Computed values

- amorphous InGaZnO4 of low density (5.53 g/cm³), Ga atom (neighbours O at 1.82, 1.82, 1.89 and 1.89 Å; nearest metal Zn at 2.90 Å; 4.36 Å from the defect) at interstitial H (charge 0; as H on metal; nearest metals Zn at 1.8 Å, In at 2.2 Å, In at 3.0 Å, Zn at 3.1 Å and Zn at 3.3 Å): LAK on r2SCAN geometries (remark: a learned potential made the glass; the structure isn't a minimum in HSE06; this form is never the stable one in HSE06) s-orbital spin population in the atom's PAW sphere 0.001 electrons, p-orbital spin population in the atom's PAW sphere 0.002 electrons, spin-up minus spin-down d occupation in the atom's PAW sphere 0.001 electrons
- amorphous 1:3:2 indium-gallium-zinc oxide, Ga atom (neighbours O at 1.84, 1.84 and 1.90 Å; H at 1.55 Å; nearest metal Ga at 2.81 Å; 1.55 Å from the defect) at an O vacancy holding one H (charge 0; as H on metal; the missing O was bonded to 3 Ga; nearest metals Ga at 1.7 Å, Ga at 2.0 Å, Ga at 2.1 Å, Ga at 3.4 Å and Ga at 3.6 Å): LAK on r2SCAN geometries (remark: a learned potential made the glass; this form is never the stable one in HSE06) s-orbital spin population in the atom's PAW sphere 0.019 electrons, p-orbital spin population in the atom's PAW sphere 0.025 electrons, spin-up minus spin-down d occupation in the atom's PAW sphere 0.002 electrons
- amorphous 2:3:1 indium-gallium-zinc oxide, Zn atom (neighbours O at 1.95, 2.00, 2.01 and 2.03 Å; nearest metal Zn at 2.71 Å; 4.12 Å from the defect) at an O vacancy (charge +1; the missing O was bonded to 1 In and 2 Ga; nearest metals Ga at 1.8 Å, In at 2.1 Å, Ga at 2.6 Å, Ga at 3.4 Å and Ga at 3.7 Å): r2SCAN meta-GGA (remark: a learned potential made the glass; this form is never the stable one in HSE06) s-orbital spin population in the atom's PAW sphere 0.003 electrons, p-orbital spin population in the atom's PAW sphere 0.001 electrons, spin-up minus spin-down d occupation in the atom's PAW sphere 0.000 electrons
- Ga₂O₃ in the amorphous state, Ga atom (neighbours O at 1.86, 1.88, 1.91, 1.99 and 2.06 Å; nearest metal Ga at 2.95 Å; 4.65 Å from the defect) at an O vacancy (charge +1; the missing O was bonded to 3 Ga; nearest metals Ga at 1.7 Å, Ga at 2.0 Å, Ga at 2.3 Å, Ga at 3.3 Å and Ga at 3.3 Å): LAK on r2SCAN geometries (remark: a learned potential made the glass; this form is never the stable one in HSE06) s-orbital spin population in the atom's PAW sphere 0.003 electrons, p-orbital spin population in the atom's PAW sphere 0.003 electrons, spin-up minus spin-down d occupation in the atom's PAW sphere 0.001 electrons
- amorphous 5:1:6 indium-gallium-zinc oxide, In atom (neighbours O at 2.07, 2.09, 2.11, 2.17 and 2.17 Å; nearest metal Zn at 3.08 Å; 2.55 Å from the defect) at interstitial H (charge 0; as H on metal; nearest metals Zn at 1.7 Å, Zn at 2.0 Å, Zn at 2.5 Å, In at 2.6 Å and Zn at 3.0 Å): r2SCAN meta-GGA (remark: a learned potential made the glass; the structure isn't a minimum in HSE06; this form is never the stable one in HSE06) s-orbital spin population in the atom's PAW sphere -0.002 electrons, p-orbital spin population in the atom's PAW sphere -0.002 electrons, spin-up minus spin-down d occupation in the atom's PAW sphere 0.001 electrons
- amorphous 3:2:1 indium-gallium-zinc oxide, Zn atom (neighbours O at 1.87, 1.91 and 2.06 Å; nearest metal Ga at 2.66 Å; 1.68 Å from the defect) at an O vacancy holding one H (charge 0; as H on metal; the missing O was bonded to 1 Ga and 3 Zn; nearest metals Zn at 1.7 Å, Ga at 1.8 Å, Zn at 2.0 Å, In at 3.2 Å and Ga at 3.5 Å): HSE06 on r2SCAN geometries (remark: a learned potential made the glass; this form is never the stable one in HSE06) s-orbital spin population in the atom's PAW sphere 0.036 electrons, p-orbital spin population in the atom's PAW sphere 0.050 electrons, spin-up minus spin-down d occupation in the atom's PAW sphere 0.018 electrons
- a-In-Zn-O (cation ratio In:Zn = 1:5), In atom (neighbours O at 2.10, 2.10, 2.11, 2.14 and 2.16 Å; nearest metal Zn at 2.94 Å; 4.99 Å from the defect) at an O vacancy (charge +1; the missing O was bonded to 2 In and 2 Zn; nearest metals In at 2.0 Å, Zn at 2.1 Å, In at 2.5 Å, Zn at 2.6 Å and Zn at 3.4 Å): LAK on r2SCAN geometries (remark: a learned potential made the glass; it may ionize in a larger cell; this form is never the stable one in HSE06) s-orbital spin population in the atom's PAW sphere 0.004 electrons, p-orbital spin population in the atom's PAW sphere 0.004 electrons, spin-up minus spin-down d occupation in the atom's PAW sphere 0.001 electrons
- amorphous 1:3:6 indium-gallium-zinc oxide, In atom (neighbours O at 2.06, 2.07, 2.10, 2.13 and 2.24 Å; nearest metal Zn at 3.20 Å; 5.04 Å from the defect) at an O vacancy (charge +1; the missing O was bonded to 2 Ga and 1 Zn; nearest metals Ga at 1.7 Å, Zn at 2.6 Å, Zn at 3.1 Å, Ga at 3.2 Å and Zn at 3.5 Å): r2SCAN meta-GGA (remark: a learned potential made the glass; this form is never the stable one in HSE06) s-orbital spin population in the atom's PAW sphere 0.009 electrons, p-orbital spin population in the atom's PAW sphere 0.004 electrons, spin-up minus spin-down d occupation in the atom's PAW sphere 0.001 electrons
- amorphous 1:2:1 indium-gallium-zinc oxide, In atom (neighbours O at 2.05, 2.24, 2.26, 2.29 and 2.57 Å; nearest metal Ga at 2.90 Å; 1.96 Å from the defect) with the most spin in its sphere at an O vacancy (charge +1; the missing O was bonded to 3 In; nearest metals In at 2.0 Å, In at 2.2 Å, In at 2.8 Å, Ga at 3.3 Å and Ga at 3.9 Å): LAK on r2SCAN geometries (remark: a learned potential made the glass; this form is never the stable one in HSE06) s-orbital spin population in the atom's PAW sphere 0.096 electrons, p-orbital spin population in the atom's PAW sphere 0.058 electrons, spin-up minus spin-down d occupation in the atom's PAW sphere 0.005 electrons
- a-In-Zn-O (cation ratio In:Zn = 5:1), O atom (neighbours In at 2.12 Å (which has 4 O), In at 2.23 Å (4 O), In at 2.25 Å (6 O), In at 2.33 Å (6 O); 2.53 Å from the defect) at an O vacancy (charge +1; the missing O was bonded to 3 In and 1 Zn; nearest metals In at 1.7 Å, Zn at 2.4 Å, In at 2.7 Å, In at 2.9 Å and In at 2.9 Å): LAK on r2SCAN geometries (remark: a learned potential made the glass; it may ionize in a larger cell; this form is never the stable one in HSE06) s-orbital spin population in the atom's PAW sphere 0.007 electrons, p-orbital spin population in the atom's PAW sphere 0.049 electrons
- amorphous In-Ga-Zn oxide (In:Ga:Zn = 2:1:2), In atom (neighbours O at 2.11, 2.13, 2.13, 2.28, 2.32 and 2.38 Å; nearest metal Ga at 3.06 Å; 5.18 Å from the defect) at an O vacancy (charge +1; the missing O was bonded to 1 In, 1 Ga and 1 Zn; nearest metals Ga at 1.8 Å, Zn at 1.9 Å, In at 2.4 Å, Zn at 3.3 Å and Zn at 3.4 Å): LAK on r2SCAN geometries (remark: a learned potential made the glass; this form is never the stable one in HSE06) s-orbital spin population in the atom's PAW sphere 0.001 electrons, p-orbital spin population in the atom's PAW sphere 0.001 electrons, spin-up minus spin-down d occupation in the atom's PAW sphere 0.000 electrons
- a-Ga-Zn-O (cation ratio Ga:Zn = 1:2), Zn atom (neighbours O at 1.92, 1.94, 2.03 and 2.14 Å; H at 1.83 Å; nearest metal Zn at 2.79 Å; 1.83 Å from the defect) at interstitial H (charge 0; as H on metal; nearest metals Zn at 1.7 Å, Zn at 1.8 Å, Zn at 1.9 Å, Zn at 2.8 Å and Zn at 3.5 Å): LAK on r2SCAN geometries (remark: a learned potential made the glass; the structure isn't a minimum in HSE06; this form is never the stable one in HSE06) s-orbital spin population in the atom's PAW sphere -0.002 electrons, p-orbital spin population in the atom's PAW sphere 0.002 electrons, spin-up minus spin-down d occupation in the atom's PAW sphere 0.034 electrons
- a-In-Ga-O (cation ratio In:Ga = 1:5), O atom (neighbours Ga at 1.89 Å (which has 4 O), Ga at 1.96 Å (5 O), Ga at 2.07 Å (5 O); 2.37 Å from the defect) at an O vacancy (charge +1; the missing O was bonded to 3 Ga; nearest metals Ga at 1.5 Å, Ga at 1.9 Å, Ga at 2.1 Å, Ga at 3.2 Å and Ga at 3.5 Å): r2SCAN meta-GGA (remark: a learned potential made the glass; this form is never the stable one in HSE06) s-orbital spin population in the atom's PAW sphere 0.007 electrons, p-orbital spin population in the atom's PAW sphere 0.080 electrons
- a-Ga-Zn-O (cation ratio Ga:Zn = 1:1), Ga atom (neighbours O at 1.81, 1.84, 1.84 and 1.87 Å; nearest metal Ga at 3.00 Å; 4.94 Å from the defect) at an O vacancy (charge +1; the missing O was bonded to 2 Ga and 1 Zn; nearest metals Ga at 1.8 Å, Zn at 2.5 Å, Ga at 2.7 Å, Zn at 3.6 Å and Ga at 3.7 Å): r2SCAN meta-GGA (remark: a learned potential made the glass; this form is never the stable one in HSE06) s-orbital spin population in the atom's PAW sphere 0.003 electrons, p-orbital spin population in the atom's PAW sphere 0.004 electrons, spin-up minus spin-down d occupation in the atom's PAW sphere 0.001 electrons
- amorphous In-Ga-Zn oxide (In:Ga:Zn = 1:4:1), In atom (neighbours O at 2.11, 2.12 and 2.16 Å; nearest metal Ga at 3.35 Å; 1.6 Å from the defect) with the most spin in its sphere at an O vacancy (charge +1; the missing O was bonded to 1 In and 2 Ga; nearest metals In at 1.6 Å, Ga at 2.6 Å, Ga at 3.1 Å, Zn at 3.3 Å and Ga at 3.4 Å): r2SCAN meta-GGA (remark: a learned potential made the glass; this form is never the stable one in HSE06) s-orbital spin population in the atom's PAW sphere 0.213 electrons, p-orbital spin population in the atom's PAW sphere 0.091 electrons, spin-up minus spin-down d occupation in the atom's PAW sphere -0.002 electrons
- a-In-Zn-O (cation ratio In:Zn = 1:2), O atom (neighbours Zn at 1.99 Å (which has 4 O), Zn at 2.01 Å (4 O), Zn at 2.02 Å (4 O), In at 2.05 Å (5 O); 2.55 Å from the defect) at an O vacancy (charge +1; the missing O was bonded to 2 In and 1 Zn; nearest metals Zn at 1.7 Å, In at 2.1 Å, In at 2.1 Å, Zn at 2.9 Å and Zn at 3.2 Å): HSE06 on r2SCAN geometries (remark: a learned potential made the glass; this form is never the stable one in HSE06) s-orbital spin population in the atom's PAW sphere 0.003 electrons, p-orbital spin population in the atom's PAW sphere 0.045 electrons
- amorphous Ga-Zn oxide (Ga:Zn = 5:1), H atom (neighbours Ga at 1.68 Å (which has 4 O), Zn at 1.82 Å (4 O); nearest O at 2.50 and 2.60 Å) at an O vacancy holding one H (charge 0; as H on metal; the missing O was bonded to 2 Ga and 1 Zn; nearest metals Ga at 1.9 Å, Ga at 2.0 Å, Zn at 2.3 Å, Ga at 3.2 Å and Ga at 3.3 Å): r2SCAN meta-GGA (remark: a learned potential made the glass; it may ionize in a larger cell; this form is never the stable one in HSE06) s-orbital spin population in the atom's PAW sphere 0.019 electrons
- amorphous 1:1:4 indium-gallium-zinc oxide, O atom (neighbours Zn at 1.99 Å (which has 3 O), In at 2.16 Å (5 O), Zn at 2.16 Å (4 O), In at 2.39 Å (6 O); 2.31 Å from the defect) at an O vacancy holding two H (charge +1; as two H on metals; the missing O was bonded to 2 In and 2 Zn; nearest metals Zn at 2.0 Å, In at 2.0 Å, Zn at 2.2 Å, In at 2.9 Å and Ga at 3.0 Å): r2SCAN meta-GGA (remark: a learned potential made the glass; the structure isn't a minimum in HSE06; this form is never the stable one in HSE06) s-orbital spin population in the atom's PAW sphere 0.007 electrons, p-orbital spin population in the atom's PAW sphere 0.152 electrons
- a-In-Ga-O (cation ratio In:Ga = 1:2), O atom (neighbours Ga at 1.86 Å (which has 5 O), Ga at 1.90 Å (5 O), In at 2.12 Å (4 O); 3.18 Å from the defect) at an O vacancy (charge +1; the missing O was bonded to 1 In and 3 Ga; nearest metals In at 2.0 Å, Ga at 2.1 Å, Ga at 2.2 Å, Ga at 2.4 Å and Ga at 3.1 Å): r2SCAN meta-GGA (remark: a learned potential made the glass; this form is never the stable one in HSE06) s-orbital spin population in the atom's PAW sphere 0.009 electrons, p-orbital spin population in the atom's PAW sphere 0.062 electrons
- amorphous 1:1:2 indium-gallium-zinc oxide, O atom (neighbours Ga at 1.87 Å (which has 3 O), Zn at 1.95 Å (4 O), Zn at 2.07 Å (4 O), In at 2.31 Å (6 O); 3.16 Å from the defect) at an O vacancy (charge +1; the missing O was bonded to 1 Ga and 2 Zn; nearest metals Ga at 1.8 Å, Zn at 2.0 Å, Zn at 2.4 Å, Zn at 3.5 Å and Zn at 3.7 Å): HSE06 on r2SCAN geometries (remark: a learned potential made the glass; this form is never the stable one in HSE06) s-orbital spin population in the atom's PAW sphere 0.005 electrons, p-orbital spin population in the atom's PAW sphere 0.049 electrons